Calculated properties

CsLiSe [P-6m2] / r2SCAN / formation energy -1.3 eV/atom
SrIn5 [P6/mmm], +3.38% shear strain between [11-20] and [0001] / TPSS / density of states within about 0.2 eV of the Fermi level 0.492 states/eV per atom
scheelite-type W₂BiNaO₈ [No. 82] / PBEsol / lowest optical phonon at the zone centre (negative if imaginary) 62.30 cm⁻¹
half-Heusler NbIrGe [F-43m] / PBEsol / Poisson's ratio (Hill average) 0.330 / longitudinal speed of sound in a polycrystal 5.284 km/s / transverse speed of sound in a polycrystal 2.663 km/s / elastic Debye temperature 341.8 K